MS2 predicts that Pb<sub>3</sub>CdS<sub>2</sub>Se<sub>2</sub> [R3m] (remark: doubtful) has an electron effective mass m* of 0.17 mₑ.
HSE06 gives LuSnSbTe<sub>4</sub> [R3m] an electron effective mass m* of 0.22 mₑ.
PBEsol predicts that Mg<sub>3</sub>Te<sub>2</sub>Cl<sub>2</sub> [I2<sub>1</sub>3] has an electron effective mass m* of 0.70 mₑ.
PBEsol predicts that Ba2CaSnSe4 [P2/m] (remark: doubtful) has an electron effective mass m* of 0.42 mₑ.
r2SCAN predicts that Ag<sub>2</sub>ZnGeSe<sub>3</sub>S [Cm] has an electron effective mass m* of 0.09 mₑ.
LDA gives Sc<sub>2</sub>O<sub>2</sub>S [P-3m1] an electron effective mass m* of 0.80 mₑ.
PBEsol predicts that CuYGeS4 [I-4] has an electron effective mass m* of 0.37 mₑ.
PBEsol gives PbZn2Te3 [Imm2] an electron effective mass m* of 0.47 mₑ.
r2SCAN gives Sr2SnO3F2 [P4/nmm] an electron effective mass m* of 0.40 mₑ.
LDA predicts that AgAuN<sub>4</sub>Te<sub>2</sub> [P-1] has an electron effective mass m* of 0.74 mₑ.
LDA predicts that Au<sub>2</sub>TlBiCl<sub>6</sub> [R-3] has an electron effective mass m* of 0.42 mₑ.
PBEsol predicts that Cu2B2STe2Se [C2] has an electron effective mass m* of 0.34 mₑ.
r2SCAN predicts that ScAl<sub>5</sub>N<sub>6</sub> [P-4m2] has an electron effective mass m* of 0.57 mₑ.
PBEsol predicts that NaCd<sub>2</sub>InSe<sub>2</sub>S<sub>2</sub> [Fmm2] has an electron effective mass m* of 0.14 mₑ.
r2SCAN predicts that half-Heusler TaIrGe has an electron effective mass m* of 0.28 mₑ.
r2SCAN predicts that Cs2AuI [R-3m] has an electron effective mass m* of 0.43 mₑ.
HISS+SOC predicts that In4As2PSb [I-4] has an electron effective mass m* of 0.05 mₑ.
rVV10 predicts that Mo<sub>2</sub>O<sub>2</sub>Br<sub>7</sub>Cl [P1] has an electron effective mass m* of 0.77 mₑ.
r2SCAN+rVV10 predicts that Sn<sub>2</sub>NiF<sub>6</sub> [P-3] has an electron effective mass m* of 2.10 mₑ.
LDA gives SrLaAgSeTe2 [Cmcm] an electron effective mass m* of 0.76 mₑ.
r2SCAN predicts that Rb<sub>2</sub>AsPSe<sub>6</sub> [Imm2] has an electron effective mass m* of 0.38 mₑ.
PBEsol gives Mg2Cd4ZnTe7 [R3m] an electron effective mass m* of 0.09 mₑ.
LDA predicts that RbAcS2 [P63/mmc] has an electron effective mass m* of 0.63 mₑ.
AM05 gives LuHfSbO<sub>6</sub> [P312] an electron effective mass m* of 0.43 mₑ.
r2SCAN gives Rb<sub>4</sub>BeP<sub>2</sub> [R-3m] an electron effective mass m* of 0.32 mₑ.
PBEsol predicts that Ba2MgO3 [Immm] has an electron effective mass m* of 0.51 mₑ.
LDA gives Rb<sub>2</sub>TlTaSe<sub>4</sub> [I-42m] an electron effective mass m* of 0.94 mₑ.
TASK gives Al7P2As3Sb2 [R3m] an electron effective mass m* of 0.33 mₑ.
r2SCAN+D3(BJ) gives Zr2PtS4Se2 [P3m1] an electron effective mass m* of 0.71 mₑ.
PBEsol predicts that ScInO3 [R-3] has an electron effective mass m* of 0.43 mₑ.
PBEsol gives Ca2V2O7 [C2/m] (remark: doubtful) an electron effective mass m* of 1.93 mₑ.
r2SCAN+D3(BJ) gives Zr3Sn2S5Se5 [P3m1] an electron effective mass m* of 0.48 mₑ.